First-principles data

When (cyclopentadienyl)tris(dimethylamido)hafnium adsorbed on a full inhibitor layer of octylphosphonic acid (bound by OctPO3H2 + OH* → PC8H18O3* + H2O; 4.1 per nm²), less one molecule per cell, on amorphous SiO2 with 4.1×10¹⁴ OH/cm² (1.45 nm² surface unit cell) is calculated with transition-state theory on rev-vdW-DF2//r2SCAN+rVV10 (remark: not checked against measurements; one patch of a glass that a learned potential made; the reference layer relaxed to a lower form; the slab has a lower form; with estimated vibrations), the Ea(molecular desorption, 250 °C) in the Arrhenius rate law is 0.67 eV, the log10(k_des/s⁻¹) for molecular desorption at 150 °C is 11.1 and the log10(k_des/s⁻¹) for molecular desorption at 250 °C is 12.7. We ran transition-state theory on rev-vdW-DF2//r2SCAN+rVV10 on MoOCl4 adsorbed on a full inhibitor layer of aniline (bound by aniline → C6H6N* + ½ H2; 2.7 per nm²) on bare W(110) (1.48 nm² cell) (remark: not checked against measurements; the inhibitors move aside, over an unknown barrier; with estimated vibrations) and found that its Ea(molecular desorption, 400 °C) in the Arrhenius rate law is 2.67 eV, its log10(k_des/s⁻¹) for molecular desorption at 250 °C is -7.8, its log10(k_des/s⁻¹) for molecular desorption at 400 °C is -2.0 and its log10(k_des/s⁻¹) for molecular desorption at 550 °C is 1.6. When tricarbonyl(trimethylenemethane)ruthenium adsorbed on a full inhibitor layer of diethyl disulfide (bound by Et2S2 → 2 C2H5S*; 2.8 per nm²), less one molecule per cell, on TiN(100) (clean surface) (1.78 nm² surface unit cell) is calculated with transition-state theory on r2SCAN+rVV10 (remark: not checked against measurements; with estimated vibrations), the Ea(molecular desorption, 250 °C) in the Arrhenius rate law is 0.81 eV, the log10 of the prefactor of molecular desorption in s⁻¹ at 250 °C is 17.5, the log10(k_des/s⁻¹) for molecular desorption at 150 °C is 7.8, the log10(k_des/s⁻¹) for molecular desorption at 250 °C is 9.7 and the log10(k_des/s⁻¹) for molecular desorption at 350 °C is 10.9. When dimethylbis(methylcyclopentadienyl)hafnium adsorbed on Cu(111) (clean surface) (1.48 nm² surface unit cell) is calculated with transition-state theory on r2SCAN+rVV10, the Ea(molecular desorption, 250 °C) in the Arrhenius rate law is 1.09 eV, the log10 of the prefactor of molecular desorption in s⁻¹ at 250 °C is 17.0, the log10(k_des/s⁻¹) for molecular desorption at 150 °C is 4.0, the log10(k_des/s⁻¹) for molecular desorption at 250 °C is 6.5, the log10(k_des/s⁻¹) for molecular desorption at 350 °C is 8.2 and the log10(k_des/s⁻¹) for molecular desorption at 450 °C is 9.3.